DFT results

We ran PBEsol on the band of the antisymmetric deformation of CH3 bonded to N (the lower in wavenumber of 2 such; 2 modes per cell) at the reacting site after the step Ti(NMe2)4 → Ti(NMe2)3* + NMe2* on bare Ru(0001) (1.0 nm² cell) (remark: not checked against measurements; the product may have lower forms) and found that its infrared intensity (per cell, field normal to the surface) is 0.6 km/mol.
When a cluster of 6 platinum atoms on the otherwise adsorbate-free (110) face of rutile TiO2 (most stable isomer lying flat on the surface) is calculated with r2SCAN+rVV10 (remark: depends on the slab's thickness), the shortest Pt-Pt distance within the cluster is 2.38 Å, the shortest distance to a surface O atom is 2.19 Å, the net Bader charge on the cluster is 0.49 e, the net Hirshfeld spin moment on the cluster is 0.0 μB and the adhesion energy against the free cluster frozen in this shape (positive if bound) is 6.85 eV.
When the (C_N + Ca_Al) complex in aluminum nitride (charge -1, spin 1/2, about C3v symmetry, nucleus: C with 3 Al at 1.92 Å and 1 Ca at 2.25 Å, part of the defect and with the most spin) is calculated with r2SCAN on HSE06 geometries (remark: in a test radical the isotropic part was over 25% off the all-electron value), the isotropic ¹³C hyperfine coupling a is 92.2 MHz and the axial ¹³C hyperfine coupling b (A∥ = a + 2b) is 64.1 MHz.
When the gas-phase protolysis WHCp2(OH) + H2O → WCp2(OH)2 + H2 is calculated with PBE0-D3(BJ)//ωB97X-D3(BJ) (remark: the same calculation in ωB97M-V missed its lab check on activation energies), the activation enthalpy at 298 K (from separated reactants, singlet path) is 181.1 kJ/mol.
When the band of the scissor of SH2 bonded to Zn (3 modes per cell) at the reacting site before the step S-H* + SiMe3(NMe2) → S-SiMe3* + HNMe2 on ZB ZnS(110) at a coverage of 1 H2S per top-layer Zn (2/3 as H2S*, 1/3 as SH* + H*) (1.2 nm² supercell) is calculated with PBEsol (remark: not checked against measurements), the infrared intensity (per cell, field normal to the surface) is 4.6 km/mol.
We ran r2SCAN+rVV10 on ZrO2 in the tetragonal P42/nmc structure with Tb replacing 18.8% of the cations, charge-balanced by vacancies on 4.69% of the O sites (fully relaxed, single Zr26Tb6O61 SQS) (remark: the tetragonal cell is distorted, and is tetragonal only on average; nearer to cubic than to tetragonal) and found that its mean Born effective charge of Tb is 4.03 e, its mean Born effective charge of Zr is 5.37 e and its mean Born effective charge of O is -2.68 e.
When the Zn_Sb defect in stibnite (antimony sulfide) (substitutional on Wyckoff letter c (multiplicity 4), sulfur coordination number 6, mean neighbour distance 2.84 Å) is calculated with HSE06 (remark: not checked against measurements), the transition level above valence band (+1/-1) is 0.61 eV and the transition level below conduction band (+1/-1) is 1.23 eV.
We ran HSE06 on an As vacancy near the interface of Al2O3 on As-terminated GaAs(001) (3.6 Å into the GaAs from interface 1, the upper As-terminated (001) face of GaAs against Al2O3, at a site bonded to 4 Ga) (remark: one site in one model; includes a wider rearrangement of the stack; the defect moves or rebonds away from this site; not converged with the cell's size; this method missed its lab check) and found that its effective correlation energy U (charge 0) is -0.26 eV.
We ran LAK on r2SCAN geometries on an O atom (bonded to 2 In and 1 Zn; 3.23 Å from the defect) at an O vacancy with one H 2.5 Å away (charge -1; as H on metal; the missing O was bonded to 2 In and 1 Ga; the metals nearest to the vacant site are In at 1.4 Å, Ga at 1.6 Å, In at 2.2 Å, In at 3.2 Å and In at 3.5 Å) in amorphous In-Ga-Zn oxide (In:Ga:Zn = 10:1:1) (remark: such values missed their lab check; a learned potential made the glass; metals trap two of the electrons, and in HSE06 such forms are almost never as stable as charge +1) and found that its quadrupole coupling C_Q of ¹⁷O is 3.80 MHz.
When the aqueous etching reaction in which HF acts with H3PO4 to split the Si–N bond of Si(NH2)3-NHSiH3 (a model cluster for Si3N4) (reactants plus 3 explicit H2O, preformed etchant complex conc. 1 M, associative mechanism) is calculated with LC-ωPBE-D3(BJ)/SMD//B3LYP-D4 (remark: this method missed its lab check; the change with temperature is unreliable; probably overstates the barrier, as another protonated group would leave first; a deeper minimum may come first, from which it would be higher; ωB97M-V's Si-N barriers are far below those from measured etch rates), the log10 of the Eyring rate per bond in s⁻¹ (80 °C, 1 mol/L of preassociated etchant) is 5.5 and the log10 of the Eyring rate per bond in s⁻¹ (160 °C, 1 mol/L of preassociated etchant) is 6.8.
When a vacuum-separated HfO2 (001) slab containing 6 cation planes and constructed from the antipolar orthorhombic structure (space group Pbca) (Miller indices referred to a 10.0 × 5.2 × 5.0 Å cell, under +1.5% biaxial strain, clean surfaces) is calculated with r2SCAN+rVV10 (remark: not checked against measurements; it may have no barrier to the lower form; only metastable), the surface stress along the cell's 5.29 Å edge (positive if tensile) is -0.46 N/m, the surface stress perpendicular to the cell's 5.29 Å edge (positive if tensile) is 0.11 N/m and the magnitude of the shear surface stress along the cell's 5.29 Å edge is 0.00 N/m.
When an O atom (bonded to 3 Ga; 3.75 Å from the defect) at interstitial H (charge -1; as H on metal; nearest metals Ga at 1.6 Å, Ga at 2.3 Å, Ga at 3.0 Å, Ga at 3.1 Å and Ga at 3.2 Å) in amorphous Ga2O3 is calculated with HSE06 on r2SCAN geometries (remark: such values missed their lab check; a learned potential made the glass; usually not the lowest form at this charge), the quadrupole coupling C_Q of ¹⁷O is 5.33 MHz.